Simulation summary

| Compound | Case | Theory | Remark | Result |
|---|---|---|---|---|
| gaseous CCl2CCl | - | ωB97M-V//ωB97X-D3(BJ) | not checked against measurements | adiabatic electron affinity (AEA) 2.64 eV |
| gaseous TiHCl | name: chlorohydridotitanium | ωB97M-V//ωB97X-D3(BJ) | not checked against measurements; a ground state's spin is unsure | adiabatic electron affinity (AEA) 0.91 eV; anion vertical detachment energy 1.05 eV |